Simulation summary

crystal, space group, case, theory, remark, result
Co5CuAl6, Cmmm, -, DFT-r2SCAN, -, density of states within about 0.4 eV of the Fermi level 0.355 states/eV per atom; spin polarisation near the Fermi level 33.83 %; largest spin moment on one atom 0.875 μB
CoRhCl₆, R3̄, P = 3 GPa, DFT-PBEsol, doubtful, volume 17.3 Å³/atom
ZrMnPt₂, P4/mmm, -, PET-OMat-S (machine-learned potential), -, shear modulus (Hill average) 78.83 GPa; Young's modulus (Hill average) 196.8 GPa; elastic constant C11 181.9 GPa; elastic constant C12 74.26 GPa; elastic constant C13 108.4 GPa; elastic constant C33 264.8 GPa
Bi₂RuFeO₆, P4/mmm, P = 20 GPa, DFT-PBEsol, doubtful, volume 10.6 Å³/atom
RbCaH3, Pm-3m, +0.8% biaxial strain in the (001) plane, G0W0+BSE, -, binding energy of the lowest direct exciton 0.676 eV; energy of the lowest bright exciton 5.249 eV; refractive index at 589 nm with excitons 1.813
ZrTiV₃Ir, R3m, -, DFT-HSE06, -, volume 15.5 Å³/atom
Cu₅Zn₂Al, I4/mmm, -, DFT (LDA), -, density of states within about 0.2 eV of the Fermi level 0.261 states/eV per atom
Sr₂Zr₃O₈, C2/m, P = 12 GPa, HSE06+BSE, -, binding energy of the lowest direct exciton 0.824 eV; energy of the lowest bright exciton 5.040 eV; refractive index at 589 nm with excitons 2.056
Au₃Pd₇, C2/m, -, DFT-r2SCAN, -, density of states within about 0.2 eV of the Fermi level 1.161 states/eV per atom; shear modulus (Hill average) 41.00 GPa; Young's modulus (Hill average) 114.1 GPa; Poisson's ratio (Hill average) 0.392; longitudinal speed of sound in a polycrystal 4.031 km/s; transverse speed of sound in a polycrystal 1.702 km/s
NiSeO₃, Pnma, under biaxial strain of -3% in the (001) plane, DFT-r2SCAN, not the ground state, net moment 0.40 μB/atom
Fe₂Co₂Al, R3̄m, -, DFT (LDA), -, bulk modulus 218 GPa
HfTi3Ge4, Pmmm, -, PET-MAD-S 1.6 (machine-learned potential), -, lowest optical phonon at the zone centre (negative if imaginary) -54.31 cm⁻¹
Mg5S4Te, I-4, -, DFT-r2SCAN, -, computed band gap 3.55 eV
Ga4TeSe3, P63mc, +1% uniaxial strain along [1-100], r2SCAN+D4, -, mean electron mass 0.12 m_e
MnPt₃O₆, Cmmm, -, r2SCAN+rVV10, not the ground state, energy of formation -0.99 eV/atom
AlSiSb, P3m1, +1.5% biaxial strain in the (11-20) plane, DFT-r2SCAN, -, volume 26.9 Å³/atom
PbV₂O₆, P3̄1m, -, DFT-PBEsol, -, volume 12.5 Å³/atom
Mg₂TiGeO₆, C2/m, -, DFT-PBEsol, -, hole mass (harmonic mean over directions) 0.974 m_e
Ca2AgSbS4, Imma, Imma order with 62% unlike pairs, MACE-MPA-0 (machine-learned potential), -, volume 22.5 Å³/atom
Pd3PtNi6, Cm, Cm order with 41% unlike pairs, DFT-PBEsol, -, net moment 0.54 μB/atom
BaHfN₂O₈, P3̄, -, DFT-r2SCAN, -, hole mass (harmonic mean over directions) 1.803 m_e
LiTiPt₆, P4/mmm, -, PET-OMat-S (machine-learned potential), -, bulk modulus 200 GPa
IrAgZnGa, F-43m, -, DFT-r2SCAN, without LO-TO splitting, top optical phonon 173 cm-1
Pb₃CdSe₄, Amm2, P = 2 GPa, M08-SO, -, computed smallest direct gap 2.912 eV; median energy of the optical transitions 5.260 eV